Relaxed structures from a DFT study of the etch step (*Si)2(*SiH)Si• + CF4(g) → (*Si)2(*SiH)SiF + CF3(g) (the dangling bond taking F from CF4) on Si(100)-(2×1), with one H on each dimer atom

They can include metastable forms, forms that only their symmetry keeps from distorting, and reference structures, such as a clean host or a free molecule. Many lattices were held, and may come from another functional. Learned potentials proposed many of the starting structures, and made any amorphous part.

A slab (1 C, 4 F, 23 H and 56 Si atoms, net moment 1 μB), relaxed in r2SCAN+rVV10 with the first 32 atoms held:
84
Lattice="10.8715 0 0 0 10.8715 0 0 0 27.5" pbc="T T F"
H 0.806 0.806 6.005
H 6.239 0.804 6
H 1.912 1.912 6.005
H 7.35 1.914 6
H 3.524 3.524 6.005
H 8.957 3.522 6
H 4.63 4.63 6.005
H 10.068 4.632 6
H 0.804 6.239 6
H 6.242 6.242 6.005
H 7.348 7.348 6.005
H 1.914 7.35 6
H 3.522 8.957 6
H 8.959 8.959 6.005
H 4.632 10.068 6
H 10.066 10.066 6.005
Si 0 0 6.928
Si 5.436 0 6.928
Si 2.718 2.718 6.928
Si 8.154 2.718 6.928
Si 0 5.436 6.928
Si 5.436 5.436 6.928
Si 2.718 8.154 6.928
Si 8.154 8.154 6.928
Si 4.077 1.359 8.287
Si 9.513 1.359 8.287
Si 1.359 4.077 8.287
Si 6.795 4.077 8.287
Si 4.077 6.795 8.287
Si 9.513 6.795 8.287
Si 1.359 9.513 8.287
Si 6.795 9.513 8.287
Si 8.129 0.025 9.641
Si 5.455 2.699 9.645
Si 10.851 2.739 9.64
Si 8.178 5.412 9.638
Si 2.695 5.459 9.643
Si 0.024 8.13 9.641
Si 5.414 8.174 9.64
Si 2.742 10.846 9.638
Si 1.362 1.357 10.911
Si 4.073 4.08 10.922
Si 6.794 6.791 10.912
Si 9.512 9.512 10.911
Si 6.793 1.361 11.08
Si 9.514 4.077 11.075
Si 1.358 6.795 11.083
Si 4.076 9.509 11.076
Si 0.001 -0.001 12.221
Si 2.716 2.718 12.232
Si 5.433 5.438 12.236
Si 8.152 8.153 12.22
Si 8.157 2.722 12.477
Si 10.866 5.438 12.479
Si 2.714 8.158 12.481
Si 5.433 10.868 12.475
Si 9.591 1.281 13.709
Si 4 1.43 13.714
Si 1.423 4.002 13.72
Si 6.723 4.155 13.718
Si 4.149 6.732 13.727
Si 9.43 6.876 13.717
Si 6.871 9.435 13.71
Si 1.28 9.595 13.719
Si 2.21 0.511 14.936
Si 0.502 2.207 14.936
Si 4.939 3.213 14.928
Si 3.244 4.907 14.882
Si 7.643 5.948 14.938
Si 5.944 7.655 14.941
Si 10.359 8.667 14.93
Si 8.657 10.368 14.925
H 2.589 0.137 16.33
H 0.117 2.573 16.33
H 5.321 2.829 16.317
H 8.025 5.572 16.331
H 5.573 8.044 16.334
H 10.722 8.298 16.327
H 8.277 10.748 16.317
F 2.1 7.192 17.773
F 1.742 9.225 18.426
C 1.623 7.946 18.754
F 0.345 7.657 18.953
F 2.306 7.711 19.864

A slab (1 C, 4 F, 23 H and 56 Si atoms, net moment 1 μB), relaxed in r2SCAN+rVV10 with the first 32 atoms held:
84
Lattice="10.8715 0 0 0 10.8715 0 0 0 27.5" pbc="T T F"
H 0.806 0.806 6.005
H 6.239 0.804 6
H 1.912 1.912 6.005
H 7.35 1.914 6
H 3.524 3.524 6.005
H 8.957 3.522 6
H 4.63 4.63 6.005
H 10.068 4.632 6
H 0.804 6.239 6
H 6.242 6.242 6.005
H 7.348 7.348 6.005
H 1.914 7.35 6
H 3.522 8.957 6
H 8.959 8.959 6.005
H 4.632 10.068 6
H 10.066 10.066 6.005
Si 0 0 6.928
Si 5.436 0 6.928
Si 2.718 2.718 6.928
Si 8.154 2.718 6.928
Si 0 5.436 6.928
Si 5.436 5.436 6.928
Si 2.718 8.154 6.928
Si 8.154 8.154 6.928
Si 4.077 1.359 8.287
Si 9.513 1.359 8.287
Si 1.359 4.077 8.287
Si 6.795 4.077 8.287
Si 4.077 6.795 8.287
Si 9.513 6.795 8.287
Si 1.359 9.513 8.287
Si 6.795 9.513 8.287
Si 8.132 0.022 9.642
Si 5.461 2.693 9.642
Si 10.85 2.74 9.641
Si 8.175 5.412 9.641
Si 2.694 5.46 9.641
Si 0.024 8.13 9.642
Si 5.413 8.175 9.641
Si 2.742 10.847 9.64
Si 1.36 1.357 10.913
Si 4.078 4.078 10.91
Si 6.791 6.792 10.916
Si 9.514 9.511 10.915
Si 6.796 1.356 11.081
Si 9.512 4.076 11.076
Si 1.36 6.796 11.082
Si 4.076 9.51 11.078
Si 2.724 2.717 12.222
Si 5.433 5.431 12.234
Si 8.153 8.151 12.227
Si 0.006 10.867 12.229
Si 8.16 2.715 12.477
Si 10.867 5.437 12.475
Si 2.718 8.155 12.484
Si 5.438 10.863 12.478
Si 9.593 1.277 13.717
Si 4.004 1.427 13.709
Si 1.425 3.994 13.708
Si 6.726 4.147 13.716
Si 4.151 6.724 13.729
Si 9.436 6.871 13.719
Si 6.872 9.43 13.722
Si 1.286 9.589 13.73
Si 2.217 0.514 14.937
Si 0.509 2.206 14.936
Si 4.947 3.203 14.926
Si 3.236 4.899 14.903
Si 7.65 5.936 14.939
Si 5.948 7.641 14.948
Si 10.365 8.659 14.941
Si 8.663 10.362 14.936
H 2.605 0.167 16.332
H 0.133 2.585 16.328
H 5.3 2.844 16.33
H 8.033 5.554 16.329
H 5.574 8.018 16.343
H 10.731 8.281 16.336
H 8.286 10.741 16.329
F 2.825 5.267 16.425
F 2.558 8.937 17.88
C 2.389 7.641 18.103
F 1.203 7.405 18.637
F 3.357 7.163 18.861

A slab (1 C, 4 F, 23 H and 56 Si atoms, net moment 1 μB), relaxed in r2SCAN+rVV10 with the first 32 atoms held:
84
Lattice="10.8715 0 0 0 10.8715 0 0 0 27.5" pbc="T T F"
H 0.806 0.806 6.005
H 6.239 0.804 6
H 1.912 1.912 6.005
H 7.35 1.914 6
H 3.524 3.524 6.005
H 8.957 3.522 6
H 4.63 4.63 6.005
H 10.068 4.632 6
H 0.804 6.239 6
H 6.242 6.242 6.005
H 7.348 7.348 6.005
H 1.914 7.35 6
H 3.522 8.957 6
H 8.959 8.959 6.005
H 4.632 10.068 6
H 10.066 10.066 6.005
Si 0 0 6.928
Si 5.436 0 6.928
Si 2.718 2.718 6.928
Si 8.154 2.718 6.928
Si 0 5.436 6.928
Si 5.436 5.436 6.928
Si 2.718 8.154 6.928
Si 8.154 8.154 6.928
Si 4.077 1.359 8.287
Si 9.513 1.359 8.287
Si 1.359 4.077 8.287
Si 6.795 4.077 8.287
Si 4.077 6.795 8.287
Si 9.513 6.795 8.287
Si 1.359 9.513 8.287
Si 6.795 9.513 8.287
Si 8.13 0.024 9.642
Si 5.457 2.697 9.643
Si 10.85 2.741 9.642
Si 8.178 5.411 9.64
Si 2.694 5.459 9.642
Si 0.024 8.13 9.641
Si 5.413 8.176 9.641
Si 2.742 10.848 9.64
Si 1.359 1.357 10.914
Si 4.075 4.079 10.918
Si 6.796 6.794 10.912
Si 9.513 9.513 10.911
Si 6.794 1.36 11.081
Si 9.513 4.076 11.079
Si 1.359 6.796 11.081
Si 4.076 9.511 11.079
Si 2.72 2.717 12.231
Si 5.437 5.435 12.231
Si 8.155 8.154 12.223
Si 0.001 10.87 12.226
Si 8.156 2.719 12.479
Si 10.867 5.44 12.479
Si 2.714 8.158 12.482
Si 5.434 10.868 12.478
Si 9.589 1.281 13.714
Si 3.999 1.428 13.72
Si 1.422 4.001 13.717
Si 6.723 4.154 13.719
Si 4.154 6.73 13.72
Si 9.433 6.874 13.719
Si 6.872 9.435 13.712
Si 1.278 9.591 13.724
Si 2.207 0.508 14.94
Si 0.502 2.208 14.937
Si 4.936 3.216 14.931
Si 3.243 4.908 14.874
Si 7.647 5.944 14.938
Si 5.949 7.65 14.938
Si 10.356 8.666 14.937
Si 8.656 10.368 14.931
H 2.582 0.134 16.335
H 0.122 2.586 16.33
H 5.306 2.847 16.328
H 8.024 5.568 16.332
H 5.586 8.035 16.332
H 10.715 8.297 16.337
H 8.277 10.745 16.325
F 2.703 8.043 16.785
F 1.56 6.535 17.838
C 2.597 7.355 17.916
F 3.703 6.653 18.111
F 2.423 8.195 18.925

A slab (1 C, 4 F, 23 H and 56 Si atoms, net moment 1 μB), relaxed in r2SCAN+rVV10 with the first 32 atoms held:
84
Lattice="10.8715 0 0 0 10.8715 0 0 0 27.5" pbc="T T F"
H 0.806 0.806 6.005
H 6.239 0.804 6
H 1.912 1.912 6.005
H 7.35 1.914 6
H 3.524 3.524 6.005
H 8.957 3.522 6
H 4.63 4.63 6.005
H 10.068 4.632 6
H 0.804 6.239 6
H 6.242 6.242 6.005
H 7.348 7.348 6.005
H 1.914 7.35 6
H 3.522 8.957 6
H 8.959 8.959 6.005
H 4.632 10.068 6
H 10.066 10.066 6.005
Si 0 0 6.928
Si 5.436 0 6.928
Si 2.718 2.718 6.928
Si 8.154 2.718 6.928
Si 0 5.436 6.928
Si 5.436 5.436 6.928
Si 2.718 8.154 6.928
Si 8.154 8.154 6.928
Si 4.077 1.359 8.287
Si 9.513 1.359 8.287
Si 1.359 4.077 8.287
Si 6.795 4.077 8.287
Si 4.077 6.795 8.287
Si 9.513 6.795 8.287
Si 1.359 9.513 8.287
Si 6.795 9.513 8.287
Si 8.129 0.024 9.642
Si 5.456 2.697 9.644
Si 10.85 2.741 9.641
Si 8.178 5.412 9.64
Si 2.694 5.459 9.642
Si 0.023 8.13 9.641
Si 5.413 8.176 9.641
Si 2.742 10.848 9.64
Si 1.36 1.358 10.914
Si 4.073 4.079 10.919
Si 6.796 6.795 10.912
Si 9.511 9.512 10.911
Si 6.793 1.36 11.082
Si 9.513 4.076 11.079
Si 1.358 6.795 11.081
Si 4.077 9.513 11.079
Si -0.001 -0.001 12.223
Si 2.718 2.718 12.234
Si 5.437 5.435 12.229
Si 8.153 8.155 12.226
Si 8.156 2.718 12.479
Si 10.867 5.439 12.48
Si 2.713 8.16 12.479
Si 5.434 10.87 12.482
Si 9.59 1.28 13.714
Si 3.998 1.431 13.724
Si 1.422 4.001 13.722
Si 6.722 4.154 13.718
Si 4.153 6.732 13.714
Si 9.433 6.875 13.72
Si 6.872 9.436 13.72
Si 1.278 9.594 13.719
Si 2.205 0.508 14.943
Si 0.499 2.208 14.941
Si 4.936 3.221 14.934
Si 3.242 4.916 14.875
Si 7.646 5.944 14.937
Si 5.944 7.648 14.939
Si 10.363 8.663 14.937
Si 8.661 10.366 14.935
H 2.581 0.124 16.335
H 0.104 2.584 16.329
H 5.312 2.851 16.329
H 8.025 5.567 16.331
H 5.565 8.022 16.333
H 10.741 8.286 16.331
H 8.285 10.747 16.328
F 2.608 2.727 17.824
F 1.532 4.563 18.223
C 2.498 3.762 18.648
F 3.644 4.425 18.677
F 2.207 3.326 19.864

A slab (1 C, 4 F, 23 H and 56 Si atoms, net moment 1 μB), relaxed in r2SCAN+rVV10 with the first 32 atoms held:
84
Lattice="10.8715 0 0 0 10.8715 0 0 0 27.5" pbc="T T F"
H 0.806 0.806 6.005
H 6.239 0.804 6
H 1.912 1.912 6.005
H 7.35 1.914 6
H 3.524 3.524 6.005
H 8.957 3.522 6
H 4.63 4.63 6.005
H 10.068 4.632 6
H 0.804 6.239 6
H 6.242 6.242 6.005
H 7.348 7.348 6.005
H 1.914 7.35 6
H 3.522 8.957 6
H 8.959 8.959 6.005
H 4.632 10.068 6
H 10.066 10.066 6.005
Si 0 0 6.928
Si 5.436 0 6.928
Si 2.718 2.718 6.928
Si 8.154 2.718 6.928
Si 0 5.436 6.928
Si 5.436 5.436 6.928
Si 2.718 8.154 6.928
Si 8.154 8.154 6.928
Si 4.077 1.359 8.287
Si 9.513 1.359 8.287
Si 1.359 4.077 8.287
Si 6.795 4.077 8.287
Si 4.077 6.795 8.287
Si 9.513 6.795 8.287
Si 1.359 9.513 8.287
Si 6.795 9.513 8.287
Si 8.129 0.024 9.642
Si 5.457 2.697 9.643
Si 10.85 2.742 9.642
Si 8.178 5.412 9.64
Si 2.694 5.459 9.642
Si 0.023 8.129 9.641
Si 5.413 8.176 9.641
Si 2.742 10.848 9.64
Si 1.36 1.358 10.913
Si 4.074 4.078 10.918
Si 6.797 6.795 10.913
Si 9.511 9.511 10.911
Si 6.794 1.361 11.081
Si 9.514 4.078 11.08
Si 1.357 6.794 11.082
Si 4.077 9.512 11.078
Si 2.718 2.718 12.234
Si 5.437 5.435 12.23
Si 8.155 8.153 12.228
Si 0 10.87 12.221
Si 8.156 2.721 12.478
Si 10.867 5.44 12.485
Si 2.713 8.157 12.478
Si 5.435 10.869 12.478
Si 9.59 1.281 13.709
Si 4 1.43 13.72
Si 1.424 4.001 13.724
Si 6.723 4.155 13.719
Si 4.153 6.73 13.715
Si 9.433 6.875 13.727
Si 6.871 9.437 13.716
Si 1.278 9.592 13.717
Si 2.209 0.505 14.936
Si 0.503 2.201 14.935
Si 4.938 3.218 14.932
Si 3.246 4.913 14.879
Si 7.642 5.946 14.942
Si 5.942 7.651 14.938
Si 10.359 8.671 14.937
Si 8.657 10.371 14.931
H 2.582 0.126 16.331
H 0.111 2.556 16.33
H 5.312 2.845 16.328
H 8.01 5.57 16.338
H 5.561 8.028 16.33
H 10.732 8.316 16.336
H 8.281 10.753 16.324
F 0.098 5.458 16.616
C 0.453 5.405 17.896
F 1.343 4.44 18.069
F 0.983 6.565 18.252
F 10.255 5.159 18.636
